DFT results

a-InGaZnO4 cooled at a rate of 270 × 10¹² K/s, O atom (bonded to 1 In, 1 Ga and 2 Zn at 1.84 to 2.16 Å), pristine, quenched model 5 by LAK on r2SCAN geometries (remark: such values missed their lab check; a learned potential made the glass) -> C_Q(¹⁷O) -2.44 MHz
GaAs(100)-(2×2), ending in As-S pairs, band of the As-S stretch of S bonded to As and two Ga (mixed with the symmetric Ga-S stretch of S bonded to As and two Ga; one mode per cell), simulation cell of 1.3 nm² by rev-vdW-DF2 (remark: not checked against measurements) -> IIR per cell (E ⊥ surface) 0.7 km/mol
an O vacancy near the interface of orthorhombic Hf0.5Zr0.5O2(100) on amorphous Al2O3, 0.7 Å into the amorphous Al2O3 from interface 1, total charge +2, reaction: H in the O vacancy + H on a nearby anion → the vacancy + H2 by HSE06 + transition-state theory with a kT/h prefactor (remark: one path at one site in one model; the reactants have a lower arrangement; not checked against measurements) -> log10 of the forward rate constant (s⁻¹) from the ZPE-corrected barrier at 125 °C 6.8, log10 of the forward rate constant (s⁻¹) from the ZPE-corrected barrier at 400 °C 9.6
a-HfO2/a-In3GaZn2O8 interface with a nearby oxygen vacancy, 6.0 Å into the amorphous HfO2 from interface 2, total charge +2, reaction: H in the O vacancy + H on a nearby anion → the vacancy + H2 by HISS + transition-state theory with a kT/h prefactor (remark: one path at one site in one model; not checked against measurements) -> log10 of the forward rate constant (s⁻¹) from the ZPE-corrected barrier at 125 °C -11.6, log10 of the forward rate constant (s⁻¹) from the ZPE-corrected barrier at 400 °C -1.3, zero-point-corrected log10 of the reverse reaction rate in s⁻¹ at 125 °C 6.5, zero-point-corrected log10 of the reverse reaction rate in s⁻¹ at 400 °C 9.4